Calculated properties

GGA-PBEsol predicts that TaHfWMo (P4mm) has a C13 of 157.1 GPa, a C33 of 294.9 GPa, a C44 of 48.50 GPa, a direction-averaged ω_p of 7.569 eV, an intraband plasma frequency ω_p (E ∥ ab) of 7.651 eV and a Drude ħω_p (c-axis component) of 7.403 eV.
HSE gives Mg5TiAl2 (C222) a ΔE_f of 0.02 eV/atom.
revPBE0 predicts that CdB2PbO6 (R-3) (remark: without LO-TO splitting) has an ω_max(Γ) of 1230 cm^-1.
GGA-PBEsol gives SrMg2TeO6 (R-3) (at 2.5 GPa) a lowest optical phonon frequency at Γ (imaginary shown as negative) of 104.9 cm^-1, an average high-frequency dielectric constant of 3.468, a polarization-averaged long-wavelength refractive index of 1.862 and a birefringence n_∥ − n_⊥ relative to the optic axis of 0.060.